Computed values

When AlOF in R3m, rhombohedral (wavelength: 1064) is calculated with at 1064 nm, r²SCAN carried to HSE06's gap by Miller's rule, the maximum phase-matched effective nonlinear coefficient at 1064 nm is 0.03 pm/V, the NLO FOM d²/n³ (phase-matched, 1064 nm) is 0.00 pm²/V², the orientationally averaged second-order non-linear coefficient d for a 1064 nm pump is 0.13 pm/V and the maximum SHG coefficient d for parallel pump and harmonic polarizations at 1064 nm is 0.28 pm/V.
When Cu$_{3}$Mo$_{4}$O$_{12}$ in Im$\bar{3}$, cubic is calculated with PBEsol, the V/N is 10.7 Å^3/atom.
We ran PBE on NbFeP in Pnma, orthorhombic and found that its shear modulus is 139.1 GPa and its elastic modulus (E) is 352 GPa.
We ran a learned potential, harmonic, on a structure that the potential relaxed and DFT didn't on TlCaI$_{3}$ in R3c, rhombohedral and found that its minimum optical mode frequency at Γ from a machine-learning force field (MLFF, imaginary modes negative) is 28 cm-1, its ML-potential frequency of the top Gamma-point phonon excluding the LO shift is 187 cm-1, its lowest cell-doubling zone-boundary phonon frequency (MLIP, imaginary modes shown as negative) is 11 cm-1, its wavenumber of the largest imaginary mode from a machine-learned force field (written as negative, 0 if absent) is 0 cm-1, its highest phonon frequency from a machine-learned interatomic potential is 208 cm-1 and its average vibrational frequency calculated with a machine-learned force field is 79 cm-1.
We ran r²SCAN on Pb$_{2}$FeSbO$_{6}$ in C2/m, monoclinic and found that its formation enthalpy is -1.46 eV per atom.
When Hf$_{2}$ZrO$_{6}$ in Pmn2$_{1}$, orthorhombic is calculated with HSE06, the calculated energy gap is 5.21 eV.
When delafossite YCuO2 in R-3m is calculated with r²SCAN, the calculated energy gap is 2.92 eV. In the lab, YCuO2 (phase not stated) shows an optical gap of 3.5 eV.
We ran r²SCAN on Na$_{2}$V$_{3}$O$_{6}$ in Cm, monoclinic and found that its net magnetic moment μ is 0.45 μB/atom.
When SrNi$_{4}$RhSb$_{3}$ in Amm2, orthorhombic is calculated with r²SCAN, the net magnetic moment μ is 0.00 μB/atom.
We ran r²SCAN+rVV10 on Sr2InO3Br in P4/nmm and found that its net magnetic moment μ is 0.00 μB/atom.
We ran HSE06 on KPdRhF6 in Pmmm and found that its calculated min. direct gap is 2.24 eV and its crystallographic density D$_{x}$ is 4.22 g/cc.
We ran PBE on Cs$_{3}$GdCl$_{6}$ in P2$_{1}$/c, monoclinic and found that its V/N is 40.4 Å^3/atom.